Simulation summary

According to r2SCAN, BiGaIrO₆ (space group P312) has a mass density of 8.38 g/cm^3 and a cohesive energy of the solid of 4.50 eV per atom.
Experimentally, PbClF (P4/nmm) has a formation enthalpy of -534.7 kJ/mol (298 K). According to HSE06, PbClF (space group Fddd) has a ΔE_f of -1.75 eV per atom.
According to r²SCAN+rVV10, Cs₃FeS₃ (space group C2/m) has a mean atomic volume of 33.5 Å^3/atom.
At the r2SCAN level, Ca2NbMoO6 (space group P21/c) shows a ΔE_f of -2.90 eV per atom.
At the PBE level, Cs₂Sc₂SnS₆ (space group P3̄1m) shows a mean atomic volume of 28.4 Å^3/atom.
At the r²SCANh level, AlCrO3 (space group R-3) shows a r2SCANh band gap of 4.78 eV.
At the PBE level, SrPtIn₂ (space group Cmcm) shows a ΔE_f of -0.67 eV per atom.
According to r2SCAN, ScMnGa (space group P-62m) has a mean atomic volume of 17.9 Å^3/atom.
According to r²SCAN+rVV10, RbAuAs₂ (space group Cmce) has a mean atomic volume of 27.6 Å^3/atom.
According to r2SCAN, BaSr₂SiO₅ (space group I4/mcm) has a modulus of elasticity in shear of 57 GPa and an E-modulus of 143 GPa.
At the r²SCAN+U level, cubic perovskite RbCoF₃ shows a magnetic moment of 0.00 μ_B/atom.
According to PBE, Pr2SiB5 (space group Cmmm) has a mean atomic volume of 13.4 Å^3/atom.
According to r2SCAN, MgMn₂P₂ (space group P3̄m1) has a mass density of 3.73 g/cm^3, an energy above the lowest-energy combination of other phases of -3 meV atom⁻¹ and a cohesive energy of the solid of 3.64 eV per atom.
As measured, YMnO3 (hexagonal, P63cm) has a density of 5.14 g/cm³ (single crystal). According to r2SCAN, paraelectric hexagonal YMnO₃ (space group P6₃/mmc) has a mass density of 5.13 g/cm^3, an energy above the lowest-energy combination of other phases of 22 meV atom⁻¹ and a cohesive energy of the solid of 6.19 eV per atom.
Experimentally, CoAsS (Pca21) has a density of 6.33 g/cm³. According to PBE, CoAsS (space group Pca2₁) has a mass density of 6.34 g/cm^3, an energy above the lowest-energy combination of other phases of -83 meV atom⁻¹ and a cohesive energy of the solid of 4.14 eV per atom.
According to PBE, IrF₆ (space group Im3̄m) has a largest atomic magnetic moment of 1.18 Bohr magnetons, a magnetisation μ_0M of 0.00 T and an energy of the lowest non-ferromagnetic order relative to the ferromagnetic state of -1 meV per magnetic atom.